DFT results

formula; symmetry; system; method; remark; result
W substituting for one Ru atom at a depth of 0.3 Å in Ru(101̄1); -; -; BEEF-vdW on rescaled rev-vdW-DF2 geometries; the same calculation in rev-vdW-DF2 missed its lab check on pure metals; "W_Ru defect formation energy with chemical potentials from solid W and solid Ru 0.12 eV; energy of the impurity at this site relative to the same kind of site 4.4 Å deep (negative means more stable here) 0.38 eV"
CuAu-I ordered InGaAs2; P-4m2; Cr on Ga's site, an ordered alloy, in its lowest form at each charge; HSE06; not checked against measurements; "variation in defect formation energy with Fermi level at the top of the valence band, charge state -1, isotropic volume change of -1.5% 16 meV; variation in defect formation energy with Fermi level at the top of the valence band, charge state -1, isotropic volume change of +1.5% -17 meV; E_form(ε_biax = -2%) − E_form(ε_biax = 0), (001) plane, q = -1, E_F = E_V 98 meV; E_form(ε_biax = +2%) − E_form(ε_biax = 0), (001) plane, q = -1, E_F = E_V -144 meV; strain-induced shift in formation energy for the lowest-energy defect orientation, uniaxial stress along tetragonal [100], -1% strain, q = -1, E_F = E_VBM -14 meV; strain-induced shift in formation energy for the lowest-energy defect orientation, uniaxial stress along tetragonal [100], +1% strain, q = -1, E_F = E_VBM -62 meV"
bare Ni(111); -; ordered monolayer of the phosphonic acid C18H39O3P (R-PO(OH)2 → RPO3* + H2, R = octadecyl), 3.85 molecules per nm², 1 per cell; rev-vdW-DF2; -; "tail gauche bond count 0 per cell; average number of bonds anchoring the adsorbate to the surface 3 per molecule; average O–Ni bond length (molecule–surface) 1.90 Å"
amorphous In-Ga oxide (In:Ga = 1:2); -; In atom (bonded to 5 O at 2.05 to 2.24 Å), defect-free, quenched sample 6; LAK on r²SCAN geometries; "such values missed their lab check, which had only other elements; a learned potential made the glass"; ¹¹⁵In NMR quadrupolar coupling parameter C_Q -279 MHz
interstitial O in non-crystalline In-Zn oxide of metal ratio In:Zn = 2:1; -; at a site where it rests at charge 0 as a peroxide ion, with O bonded to In at 2.26 Å, In at 2.31 Å, In at 2.34 Å, and O bonded to In at 2.22 Å, In at 2.33 Å, Zn at 2.47 Å; HSE06 (relaxed in HSE06); "a learned potential made the glass; not checked against measurements, and a related check on crystals missed; one site in one model; includes a lasting rearrangement of the glass"; effective two-electron correlation energy (U_eff) -0.68 eV
amorphous In-Ga-Zn-O (In:Ga:Zn = 3:1:1); -; O atom (bonded to 2 In and 1 Ga at 1.81 to 2.15 Å), pristine, quenched model 5; LAK on r²SCAN geometries; "such values missed their lab check; a learned potential made the glass"; oxygen-17 quadrupolar coupling C_Q 5.54 MHz
partially F-exchanged GaN(101̄0) (2.0 NH₂ per nm² replaced by F), originally with one NH₂ on each top Ga and one H on each top N; -; 0.99 nm² slab cell; r²SCAN+rVV10; from a provisional projection; "average F–Ga ICOHP of added F bonded to 1 Ga -6.54 eV; mean F-Ga bond order (ICOBI) for added F bonded to 1 Ga 0.59"
SiO₂ on Si₀.₇₅Ge₀.₂₅(110) pseudomorphic to Si; -; "Si dangling bond (backed by three O) with added Cl (charge 0; 4.6 Å into the amorphous SiO2 from the interface; nearest its centre are Cl at 1.0 Å, Si at 1.0 Å and O at 2.1 Å) in a stack"; PBEsol on HSE06 geometries; "atoms' shifts narrowly missed their lab check; one small model of the interface"; "defect-induced initial-state Si 2p CLS of a single atom at 1.0 Å from the centre of the defect 0.64 eV; defect-induced initial-state O 1s CLS of a single atom at 2.1 Å from the centre of the defect 0.03 eV; defect-induced initial-state O 1s binding-energy shift for one atom 2.2 Å from the defect center (lower-valued of 2 site types at that distance) 0.09 eV; initial-state contribution to the defect-induced O 1s binding-energy shift ΔE_B of an individual atom 2.2 Å from the defect center (algebraically higher of 2 distinct shifts at that distance) 0.19 eV; defect-induced initial-state Si 2p CLS of a single atom at 3.1 Å from the centre of the defect 0.06 eV; defect-induced initial-state O 1s CLS of a single atom at 3.1 Å from the centre of the defect -0.05 eV"
double-layer WSSe with AbA BcB stacking order and S-terminated outer surfaces (planes S, W, Se, Se, W, S); -; ε_xx = ε_yy = +4%, atomic planes listed from the bottom, A/B/C for anions and a/b/c for cations; optB86b-vdW; "not checked against measurements; sensitive to the choice of valence shells"; van der Waals gap (distance between facing atomic planes) 3.183 Å
InGaZnO₄ (IGZO); P2/m; point defect W_In, Ga and Zn ordered in rows, charge +1, spin 1, on the In site with 6 O at a mean 2.19 Å, about C2h symmetry, nucleus: O with 1 Ga at 1.99 Å, 1 W at 2.12 Å and 2 In at 2.24 Å, 2.12 Å from the atom with the most spin, mean of 2 alike; r²SCAN on HSE06 geometries; sensitive to the k-mesh; "¹⁷O quadrupolar coupling constant C_Q 1.56 MHz; spin-up minus spin-down electron count in the atom's Voronoi cell 0.061 electrons"
Ga₂O₃ in the amorphous state; -; O atom (neighbours Ga at 1.84 Å (which has 4 O), Ga at 1.87 Å (4 O), Ga at 1.94 Å (4 O)), no defects, quench #7, broadening = 1 eV, energy calibrated to expt. ZnO peak; r²SCAN with half a core hole; "such values missed their lab check; a learned potential made the glass"; "O K-edge absorption onset at a cross section of 0.25 Mb 533.36 eV; centre of gravity of the oxygen K-edge X-ray absorption spectrum over 528–548 eV 539.36 eV; E_peak of the O K-edge absorption (single peak) 535.5 eV"
surface-hydroxylated m-HfO₂(001) (7.6 OH_br/nm²); -; "F atom (in C4HF6; bonded to C; F-C 1.36 Å; one of 3 alike) of reacted hexafluorobutadiene (turned into C4HF6 (with H from the slab, on Hf and O)), θ = 0.95 nm⁻²"; PBEsol ΔSCF on r²SCAN+rVV10 geometries; "its lab check passed, but had no case like this; other products may be lower"; F 1s binding energy (referenced to the vacuum level of the adsorbate-free surface, calibrated to one measured line) 692.61 eV
C2/m β-Ga₂O₃ with 1.67% Y substitution on the Ga sublattice (6.3×10²⁰ dopants/cm³); -; charge-neutral periodic doping, site bonded to 6 oxygen atoms, cell fixed to the undoped r2SCAN lattice, no spin-orbit interaction; LAK on r²SCAN geometries; the same calculation in HSE06 missed its lab check; computed doped-minus-undoped band gap difference using the host-like band edges 0.070 eV
AlH₂(N(CH₃)₂) on the Al/Ru-terminated RuAl(110) surface; -; -; rev-vdW-DF2; -; "minimum bond length from adsorbed-species aluminum to surface ruthenium 2.46 Å; shortest bond between an Al atom of the adsorbate and an Al atom of the surface 2.91 Å; minimum bond length from adsorbed-species hydrogen to surface ruthenium 1.67 Å; adsorbate Al–N bond length 1.79 Å; adsorbate C–N bond length 1.45 Å; adsorbate Al–H bond length 1.98 Å"
V_O defect in the vicinity of the interface between Al₂O₃ and the In-terminated (001) surface of InAs; -; 4.5 Å into the amorphous Al2O3 from interface 2, the lower cation-terminated (001) face of InAs against Al2O3, at a site bonded to 3 Al; TASK; "one site in one model; one charge is only metastable; includes a wider rearrangement of the stack; a nearby site is lower; a lower state of another sort isn't counted; a lower structure may be missing; the same calculation in HSE06 missed its lab check"; "+2/+1 trap level above the InAs valence band edge 2.93 eV; +2/0 trap level above the InAs valence band edge 1.69 eV"
Mo₂C (dimolybdenum carbide); Pbcn; Bi diffusion via vacancies, substituting for Mo, with an Mo vacancy partner, cell setting a < c < b; optB86b-vdW on r²SCAN geometries; "not checked against measurements; activation energies built on it missed their lab check"; "E_m along [001] 4.76 eV; upper bound on the migration barrier for three-dimensional diffusion 4.96 eV; highest saddle-point energy for solute jumps, relative to the most stable solute–vacancy pair 4.42 eV"
(101) face of alpha-cristobalite SiO₂ carrying 4.9 hydroxyls per square nanometre as single silanols; -; "C atom (in a molecule with no bond to the surface; bonded to 3 H and C) of intact adsorbed HNEtMe, θ = 0.61 nm⁻²"; r²SCAN ΔSCF on r²SCAN+rVV10 geometries; "not checked against measurements; at best metastable, as a reacted form is lower"; "core-level C 1s binding-energy shift (relative to C bonded to 3 H and C in gaseous HNEtMe) -0.24 eV; initial-state part of the C 1s shift (relative to C bonded to 3 H and C in gaseous HNEtMe) 0.55 eV; final-state (screening) part of the C 1s shift (relative to C bonded to 3 H and C in gaseous HNEtMe) -0.79 eV"
Si₃₆O₇₅H₆ model of amorphous SiO₂ with a 1:6 OH-to-Si ratio; -; one Cl2 molecule, deepest energy well in a single cell, centered 3.03 Å from the closest atom of the undisturbed matrix, with a closest contact of 2.29 Å between Cl and H; r²SCAN on r²SCAN+rVV10 geometries; "not checked against measurements; the glass is a bond-switching model"; insertion energy (from the gas phase, negative when bound) -0.20 eV
amorphous In-Ga oxide (In:Ga = 1:5); -; "Ga atom (bonded to 5 O; 3.81 Å from the defect) at an O vacancy holding one H (charge -1; as H on metal; the missing O was bonded to 3 Ga; nearest metals Ga at 1.4 Å, Ga at 1.9 Å, Ga at 2.0 Å, Ga at 3.2 Å and Ga at 3.5 Å)"; r²SCAN; "not checked against measurements; a learned potential made the glass; metals trap two of the electrons, and in HSE06 such forms are almost never as stable as charge +1; without the cell's charged background, about 0.2 eV higher per unit of positive charge; with the core hole its sign may differ"; "Ga 1s binding energy shift in the initial-state approximation, relative to the Ga mean in the pristine film -0.20 eV; initial-state gallium 1s core-electron binding energy minus that of the same atom without the defect -0.17 eV"
rhombohedral bismuth selenide; R3̄m; point defect Znᵢ, chemical potentials referenced to the elemental phases; r²SCAN+rVV10 with HSE06 band edges; "a lower state may be missing; not checked against measurements"; "formation energy (E_F = E_g/2) -0.67 eV; ground-state defect charge for E_F − E_V = E_g/2 2 e"
rutile titanium dioxide; P4₂/mnm; point defect Os_Ti, total magnetic moment 2 μB for q = +2 and 3 μB for q = +1; r²SCAN + one-dimensional multiphonon theory with HSE06 coupling; "depends on the cell's size; other routes probably dominate; depends on where the coupling is taken; such values missed their lab check badly, and real capture can be far faster"; direct multiphonon electron capture cross-section at 300 K, charge state +2 7.5e-20 cm²
MgZn3Se4; P-43m; Sb on Mg's site, an ordered alloy, with the pure elements as reservoirs; HSE06; not checked against measurements; defect formation energy of the -1 charge state for E_F at the valence band edge 7.12 eV
2H-MoTe2 (P63/mmc) with N on 1% of the Te sites (2.6×10²⁰ cm⁻³); -; bulk layered crystal, periodic array of neutral dopants, at the undoped r2SCAN+rVV10 lattice, no spin-orbit coupling; LAK on r²SCAN+rVV10 geometries; not checked against measurements; "CBM shift upon doping, with host-core alignment 0.030 eV; unfolded spectral weight of the conduction band minimum 92 %; percentage contribution of nitrogen to the conduction band minimum (CBM) 0.2 %; conduction band edge spin splitting (minority minus majority) 0.017 eV"
the reaction NH3* + Cl* → NH2* + HCl* on Ir(111) precovered with 7.8 Cl per nm²; -; 1.03 nm² cell; optB88-vdW//rev-vdW-DF2; "the same calculation in rev-vdW-DF2 missed its lab check on clean surfaces' barriers; the barrier may be too high, as the path starts above the reactants' lowest state; the layer rearranges into a higher form than its reference, and a lower one may exist; the search may have missed a lower arrangement of the layer; it binds differently on the clean surface"; ΔE_a,app (covered − clean), with gas-phase reference states 0.37 eV